PBEsol gives Ag2CoNiAl4 (P4mm) a transverse speed of sound in a polycrystal of 2.751 km/s and an elastic Debye temperature of 383.8 K.

HSE06 predicts that CaHF (P-43m) has a computed band gap of 5.0 eV.

HSE06 gives TlAuPdZr (F-43m) a volume of 19 Å³ per atom.

r2SCAN gives CuMo2Nb3 (P4/mmm) an elastic constant C33 of 299.4 GPa, an elastic constant C44 of 37.01 GPa, a Poisson's ratio (Hill average) of 0.370, a longitudinal speed of sound in a polycrystal of 5.503 km/s, a transverse speed of sound in a polycrystal of 2.501 km/s and an elastic Debye temperature of 332.2 K.